Computed values

When the (010) surface of Sn2GeSi [P21/m] (8.6 Å film, hydrogen-capped) is calculated with WC, the calculated Eg (direct) is 1.177 eV.

When the (010) facet of titanium vanadium silicide (Ti2VSi3) [Amm2, #38] (5.6 Å film) is calculated with r2SCAN, the DOS within ~0.2 eV of EF is 0.640 states/eV per atom.

When the (101) facet of Au-Ag-In compound AuAgIn4 [P4/mmm, #123] (11.3 Å film) is calculated with r2SCAN, the DOS within ~0.2 eV of EF is 0.456 states/eV per atom.

We ran r2SCAN+rVV10 on NiSeS [R-3m, #166] and found that its DOS within ~0.2 eV of EF is 0.434 states/eV per atom.

We ran PBEsol on the Ta-Pt compound TaPt2 [Pnma, #62] and found that its DOS within ~0.4 eV of EF is 0.552 states/eV per atom, its G_VRH is 103.6 GPa, its E_Hill is 276.5 GPa, its ν (Hill average) is 0.335, its polycrystalline longitudinal sound velocity is 4.540 km/s and its transverse acoustic velocity vT in polycrystalline form is 2.264 km/s.

We ran PBEsol on the V-Cr-Ir compound V4Cr3Ir [P4/mmm, #123] and found that its DOS within ~0.4 eV of EF is 0.622 states/eV per atom.

We ran PET-MAD-S 1.6 (machine-learned potential) on As incorporated on the Sn sublattice (AsSn) (site 2 of 6) in Sn3GeSi2 [Cm, #8] (1 in 18) and found that its substitutional energy is 0.3 eV.

When the (100) facet of Rh-Pd compound Rh2Pd [I4/mmm, #139] (8.1 Å film) is calculated with SOGGA, the DOS within ~0.2 eV of EF is 1.897 states/eV per atom.

When Zn incorporated on the In sublattice (ZnIn) in Pd-Au-In compound PdAu2In [I-4m2, #119] (1 in 8) is calculated with BLYP, the DOS within ~0.4 eV of EF is 0.334 states/eV per atom.

When B4PAsSb2(11-20) [R3m, #160] (3.5 Å film) is calculated with HSE06, the calculated band-gap energy is 2.0 eV.

When the (001) facet of rubidium iron sulfide (RbFeS2) [C2/c, #15] (4.8 Å film) is calculated with PBEsol, the VBM depth below vacuum is 4.5 eV.

We ran HSE06 on Cl incorporated on the O sublattice (ClO) (site 1 of 2) in FeSO4F [C2/c, #15] (1 in 16) (remark: not the ground state) and found that its calculated max. energy gap near EF is 2.610 eV, its calculated energy of the lowest unoccupied state relative to the highest occupied state is 0.270 eV, its total magnetic moment per cell is 19 μ_B and its maximum spin magnetic moment on a single atom is 4.217 μ_B.